We ran PBEsol on r²SCAN geometries on a recoiling Si atom in SiC (space group P63mc) (4H polytype, on one of the polytype's inequivalent sites, bonded to 4 C, 192-atom cell at 0 K, kicked along [0 1 -1 0.21], 68° from pointing at a bonded neighbour, on a line that passes 1.7 Å from the Si atom 2.6 Å ahead, one trajectory after a recoil of 24.8 eV) (remark: not checked against measurements) and found that its E_stored (relaxed defect configuration) is 13.67 eV. We ran r²SCAN on an O atom (bonded to 1 In and 2 Ga; 2.57 Å from the defect) at an O vacancy holding two H (charge 0; as two H on metals; the missing O was bonded to 2 Ga and 1 Zn; nearest metals Ga at 1.7 Å, Ga at 1.9 Å, Zn at 3.4 Å, In at 3.9 Å and Ga at 4.1 Å) in amorphous InGaZnO4 with a low mass density of 5.24 g cm⁻³ (remark: not checked against measurements; a learned potential made the glass; with the core hole its sign may differ) and found that its initial-state O 1s core-level shift (CLS) from the mean O binding energy in the defect-free film is 0.09 eV and its change in the atom's initial-state O 1s binding energy on introducing the defect is 0.14 eV. We ran r²SCAN on Pb-doped monoclinic ZrO2 (P21/c) with Pb on 9.38% of cation sites and charge-compensating vacancies on 4.69% of O sites (stress-free, one quasi-random Zr29Pb3O61 cell) (remark: not checked against measurements) and found that its shortest edge length of the pseudo-cubic unit cell is 5.117 angstrom, its pseudocubic lattice parameter b_pc, with a_pc ≤ b_pc ≤ c_pc is 5.281 angstrom and its longest edge of the pseudocubic cell is 5.338 angstrom. When the reaction MoCl5 → MoCl4* + Cl* at a full inhibitor layer of C6H6 (bound by C6H6 → C6H5* + ½ H2; 2.6 per nm²) on bare Mo(110) slab (1.54 nm² cell, gas at 10 Pa) is calculated with transition-state theory on optB88-vdW//r²SCAN+rVV10 (remark: not checked against measurements; an upper limit; other bonds change too; the adsorbed precursor is ionized, so this holds only at about one per cell; the inhibitors move aside, over an unknown barrier; with estimated vibrations), the log10 of the net turnover frequency in s⁻¹ at 250 °C, neglecting competing reactions is 4.1, the log10 of the net turnover frequency in s⁻¹ at 400 °C, neglecting competing reactions is 4.1 and the log10 of the net turnover frequency in s⁻¹ at 550 °C, neglecting competing reactions is 3.9. When Te_O in monoclinic zirconium oxide (on the O site with 4 Zr neighbours at a mean 2.21 Å, net spin 0 μB at charge +4 and 1 μB at charge +3) is calculated with HSE (remark: it has rearranged away from the named sites; one charge is never the lowest (negative U); an unsure charge correction; the host also self-traps holes; such barriers missed their lab check, and real ones can be far lower), the classical barrier for hole capture at charge state +3 (configuration-coordinate diagram) is 0.47 eV and the Marcus-theory energy barrier to hole capture, initial charge +3 is 0.48 eV. We ran r²SCAN ΔSCF on r²SCAN+rVV10 geometries on a C atom (in C2H3O; bonded to O and C, and to Co of the surface) of reacted acetic acid (split into C2H3O (on Co and Si) and OH (on Si)) on clean CoSi2(111) surface with Si–Co–Si trilayer termination (coverage 0.91 per nm²) (remark: its lab check passed, but had no case like this; other products may be lower) and found that its C 1s BE (vs. E_F, one-point calibration to experiment) is 285.15 eV. When a pair of neutral N and As atoms in vacuum (lowest electronic state found, head-on collision, by centre-of-mass energy) is calculated with scalar-relativistic PBE0 (remark: not checked against measurements), the minimum interatomic separation R_min in a collision at 1000 eV is 0.3883 angstrom and the minimum interatomic separation R_min in a collision at 3000 eV is 0.2432 angstrom. When the gas-phase addition MoO2Br2 + NH3 → MoO(NH2)(OH)Br2 is calculated with ωB97M-V//ωB97X-D3(BJ) (remark: not checked against measurements), the Δ_rH(298 K) is 23.7 kJ mol⁻¹, the Gibbs free energy of reaction at 100 °C and 1 bar is 76.9 kJ mol⁻¹, the Gibbs free energy of reaction at 200 °C and 1 bar is 90.9 kJ mol⁻¹, the Gibbs free energy of reaction at 300 °C and 1 bar is 104.6 kJ mol⁻¹ and the Gibbs free energy of reaction at 400 °C and 1 bar is 118.0 kJ mol⁻¹. We ran PBEsol ΔSCF on r²SCAN+rVV10 geometries on a surface Ru atom (bonded to 6 Al and 4 Ru, and to C and Al of the adsorbate; 0.2 Å above the adsorbate-free surface's top heavy atom) beside intact adsorbed AlMe2Cl on bare RuAl(110) (coverage 1.00 per nm²) (remark: its lab check passed, but had no case like this; its calibration, in a metal, may not carry over; at best metastable, as a reacted form is lower) and found that its Ru 3d5/2 BE (vs. E_F, one-point calibration to experiment) is 278.91 eV. When Ag_Hf in monoclinic hafnium dioxide (space group #14) (net spin 1 μB at charge -2 and 0 μB at charge -3) is calculated with HSE (remark: such values missed their lab check), the spectral width of the emission at T = 0 K (e⁻ capture, initial q = -2) is 0.48 eV. When an F atom (bonded to Si of the surface) of reacted BF3 (split into BF2 (on Si) and F (on Si)) on clean (100) surface of silicon with p(2×2) ordering of buckled dimers (coverage 0.85 per nm²) is calculated with PBEsol ΔSCF on r²SCAN+rVV10 geometries (remark: not checked against measurements; other products may be lower), the ΔE_B(F 1s) relative to B-bonded F in BF3 gas is -4.26 eV. When a surface O atom (bonded to H and 2 Zn; accepting an H bond from O; 0.1 Å above the adsorbate-free surface's top heavy atom) beside reacted HF (split into F (on Zn) and H (on O)) on hydroxylated wurtzite ZnO(0001) with a bridging OH density of 5.6 × 10¹⁴ cm⁻² (coverage 0.92 per nm²) is calculated with r²SCAN on r²SCAN+rVV10 geometries (remark: the slab has an unscreened polarization field; other products may be lower), the ground-state Bader charge of O is -1.30 e and the final-state Bader charge of O, including the core-hole charge is -0.81 e.